According to r2SCAN+rVV10, a HfS2 (0001)/LuNbO4 (22-1) junction has a work of separation of 0.594 J m-2, a shortest interatomic distance across the interface of 2.06 Å and a dipole potential step across the interface of 0.657 eV. At the r2SCAN+rVV10 level, a SrN6 (113)/CuGaSe2 (101) junction shows a work of separation of 0.553 J m-2, a shortest interatomic distance across the interface of 2.08 Å and a dipole potential step across the interface of -1.24 eV. According to r2SCAN+rVV10, a MnGa (001)/BiOF (001) junction, coincidence cell 2 (remark: this method failed a lab check: work of separation) has a work of separation of 1.05 J m-2. According to r2SCAN+rVV10, Sr-terminated SrZrO3 (101) covered by Zr (0001) (remark: this method failed a lab check: a work of adhesion's change between two substrates) has a work of separation of 1.55 J m-2, a min(W_sep, 2γ_metal) of 1.55 J m-2 and a contact angle θ of 102 deg. According to r2SCAN+rVV10, a LaB6 (111)/MgBr2 (0001) junction (remark: this method failed a lab check: work of separation) has a work of separation of 0.256 J m-2. At the r2SCAN+rVV10 level, a LiF (100)/CdTe (100) junction shows a work of separation of 0.256 J m-2, a shortest interatomic distance across the interface of 2.50 Å and a dipole potential step across the interface of -1.02 eV. According to r2SCAN+rVV10, a Nb4AlC3 (0001)/MgTe (11-20) junction (remark: this method failed a lab check: work of separation) has a work of separation of 1.77 J m-2. According to r2SCAN+rVV10, an Au (100)/Ba3In2O6 (001) junction (remark: this method failed a lab check: work of separation) has a work of separation of 0.858 J m-2. According to r2SCAN+rVV10, R-3m Ba3V2O8(01-12) on Pnma LaCrO3(100) has a work of separation of 1.24 J m-2, a shortest interatomic distance across the interface of 1.77 Å and a dipole potential step across the interface of -1.71 eV. At the r2SCAN+rVV10 level, a BaF2 (110)/RbPrSe2 (10-14) junction, coincidence cell 2 shows a work of separation of 0.639 J m-2, a shortest interatomic distance across the interface of 2.43 Å and a dipole potential step across the interface of -1.67 eV. According to r2SCAN+rVV10, a Ti2AlN (0001)/AlN (10-10) junction (remark: this method failed a lab check: work of separation) has a work of separation of 3.66 J m-2. According to r2SCAN+rVV10, a MoN (11-20)/Pr (0001) junction has a work of separation of 3.26 J m-2, a shortest interatomic distance across the interface of 2.31 Å and a contact potential difference (CPD) of 0.659 eV. At the r2SCAN+rVV10 level, a SnO2 (110)/TeO2 (101) junction shows a work of separation of 0.786 J m-2, a shortest interatomic distance across the interface of 2.05 Å and a dipole potential step across the interface of 0.912 eV. At the r2SCAN+rVV10 level, a KSmS2 (10-14)/PbS (100) junction shows a work of separation of 0.887 J m-2, a shortest interatomic distance across the interface of 2.83 Å and a dipole potential step across the interface of -0.554 eV. At the r2SCAN+rVV10 level, a NaF (100)/Si2N2O (110) junction shows a work of separation of 1.27 J m-2, a shortest interatomic distance across the interface of 1.66 Å and a dipole potential step across the interface of -2.58 eV. According to r2SCAN+rVV10, a Ti (0001)/rhombohedral GeTe (11-20) junction (remark: this method failed a lab check: work of separation) has a work of separation of 2.72 J m-2. At the r2SCAN+rVV10 level, a Ga (111)/MgO (100) junction (remark: this method failed a lab check: work of separation) shows a work of separation of 0.630 J m-2. According to r2SCAN+rVV10, a SrSb2O6 (10-11)/ferroelectric orthorhombic HfO2 (110) junction has a work of separation of 2.07 J m-2, a shortest interatomic distance across the interface of 1.96 Å and a dipole potential step across the interface of 0.913 eV. At the r2SCAN+rVV10 level, Pb(111) on V2C(110) (ζ-Fe2N structure) shows a work of separation of 2.20 J m-2, a min(W_sep, 2γ_metal) of 0.931 J m-2, a contact angle θ of 0 deg and an interfacial separation of 1.89 Å. According to r2SCAN+rVV10, Fm-3m LiCl(100) on Pa-3 MgTe2(100) has a work of separation of 0.226 J m-2, a shortest interatomic distance across the interface of 3.10 Å and a dipole potential step across the interface of 0.186 eV. At the r2SCAN+rVV10 level, a cubic La2O3 (110)/AlInP2 (112) [zincblende (110)] junction shows a work of separation of 1.65 J m-2, a shortest interatomic distance across the interface of 1.77 Å and a dipole potential step across the interface of -3.03 eV. At the r2SCAN+rVV10 level, a TiGe2 (001)/CaSe (100) junction (remark: this method failed a lab check: work of separation) shows a work of separation of 0.882 J m-2. At the r2SCAN+rVV10 level, a RuAl (110)/c-BN (110) junction (remark: this method failed a lab check: work of separation) shows a work of separation of 2.20 J m-2. At the r2SCAN+rVV10 level, F-43m BeSe(100) on F-43m BeTe(110) shows a work of separation of 0.417 J m-2, a shortest interatomic distance across the interface of 2.11 Å and a dipole potential step across the interface of 1.17 eV. According to r2SCAN+rVV10, a SnO2 (100)/cubic ZnS (110) junction has a work of separation of 0.435 J m-2, a shortest interatomic distance across the interface of 1.93 Å and a dipole potential step across the interface of 0.529 eV. According to r2SCAN+rVV10, a hexagonal GaN (11-20)/ZnSnF6 (01-12) junction has a work of separation of 1.60 J m-2, a shortest interatomic distance across the interface of 1.88 Å and a dipole potential step across the interface of -2.87 eV. According to r2SCAN+rVV10, a LiOH (001)/AlInN2 (100) [wurtzite (11-20)] junction has a work of separation of 1.67 J m-2, a shortest interatomic distance across the interface of 1.02 Å and a dipole potential step across the interface of -3.83 eV. At the r2SCAN+rVV10 level, a BaNb4O6 (001)/1T'-MoTe2 (001) junction shows a work of separation of 0.801 J m-2, a shortest interatomic distance across the interface of 3.41 Å and a contact potential difference (CPD) of -3.40 eV. According to r2SCAN+rVV10, a SrF2 (111)/CaMg2Sb2 (0001) junction has a work of separation of 0.604 J m-2, a shortest interatomic distance across the interface of 1.98 Å and a dipole potential step across the interface of -0.408 eV. According to r2SCAN+rVV10, a KF (100)/AlGaN2 (100) [wurtzite (11-20)] junction has a work of separation of 1.18 J m-2, a shortest interatomic distance across the interface of 1.99 Å and a dipole potential step across the interface of -5.32 eV. According to r2SCAN+rVV10, a BaF2 (111)/AlGa3N4 (010) [wurtzite (11-20)] junction has a work of separation of 1.19 J m-2, a shortest interatomic distance across the interface of 1.78 Å and a dipole potential step across the interface of -1.77 eV. According to r2SCAN+rVV10, LaPO4 (010) covered by Sn (100) (remark: this method failed a lab check: a work of adhesion's change between two substrates) has a work of separation of 0.370 J m-2, a min(W_sep, 2γ_metal) of 0.374 J m-2 and a contact angle θ of 112 deg.